{"compound": "V2AlC MAX phase", "space_group": "P63/mmc", "system": "-1% biaxial strain in the (0001) plane", "method": "r²SCAN", "density of states within about 0.2 eV of the Fermi level [states/eV per atom]": 0.521, "energy relative to the unstrained cell [meV/atom]": 2.796, "mean in-plane stress, positive in tension [GPa]": -3.899}
{"compound": "BiMnTe₃", "space_group": "C2/m", "method": "GGA-PBE", "remark": "doubtful", "density of states within about 0.2 eV of the Fermi level [states/eV per atom]": 0.230}
{"compound": "Al₂MnB₆", "space_group": "C2/m", "method": "GGA-PBE", "density of states within about 0.2 eV of the Fermi level [states/eV per atom]": 0.272, "spin polarisation near the Fermi level [%]": 10.99, "largest spin moment on one atom [μB]": 2.110}
{"compound": "cubic BiRb₃", "system": "cell parameters taken from Cs₃Bi", "method": "revPBE+D3(BJ)", "remark": "doubtful", "density of states within about 0.2 eV of the Fermi level [states/eV per atom]": 0.052}
{"compound": "Nb2Mo4IrPt", "space_group": "Pm", "system": "+1.6% uniaxial strain along [010], other dimensions held", "method": "r²SCAN", "density of states within about 0.2 eV of the Fermi level [states/eV per atom]": 1.033, "energy relative to the unstrained cell [meV/atom]": 5.846, "uniaxial stress, positive in tension [GPa]": 7.345}
{"compound": "TaV2W3", "space_group": "Cmmm", "system": "+0.75% uniaxial strain along [100]", "method": "DFT-LDA", "density of states within about 0.2 eV of the Fermi level [states/eV per atom]": 0.758, "energy relative to the unstrained cell [meV/atom]": 0.622, "uniaxial stress, positive in tension [GPa]": 1.923}
{"compound": "Pt₂SSeTe₂", "space_group": "P3m1", "method": "rev-vdW-DF2", "density of states within about 0.2 eV of the Fermi level [states/eV per atom]": 0.304}
{"compound": "AlCuAg", "space_group": "I4mm", "system": "under 16 GPa pressure", "method": "PBEsol+D3(BJ)", "density of states within about 0.2 eV of the Fermi level [states/eV per atom]": 0.206, "mean Fermi velocity [10⁵ m/s]": 10.99}